When one Ta atom on defect-free freestanding single-layer 1T-PtSe2 is calculated with r2SCAN+rVV10 (remark: not checked against measurements), the penetration barrier through the sheet from the landing site is 1.25 eV.

When single Ni atom on freestanding monolayer h-BN with one B vacancy is calculated with HSE06+rVV10 on r2SCAN+rVV10 geometries (remark: not checked against measurements; leaving the opening costs more), the penetration barrier through the sheet from the landing site is 0.86 eV.

We ran rev-vdW-DF2 on r2SCAN+rVV10 geometries on one Al atom on free-standing monolayer 1T-SnS2 with one S vacancy in the upper face (remark: not checked against measurements; may not be converged; a trap on the path costs more to leave; from below, a trap on the path costs more to leave; the highest hop lies on one face, not in the crossing) and found that its Eb(top→bottom) through the sheet, referenced to the landing site is 0.62 eV and its Eb(bottom→top) through the sheet, referenced to the landing site is 2.45 eV.

We ran rev-vdW-DF2 on r2SCAN+rVV10 geometries on one Au atom on a suspended 1H-MoS2 monolayer having a single upper-face S vacancy, with 2% biaxial tensile strain (remark: not checked against measurements) and found that its Eb(top→bottom) through the sheet, referenced to the landing site is 5.28 eV and its Eb(bottom→top) through the sheet, referenced to the landing site is 3.21 eV.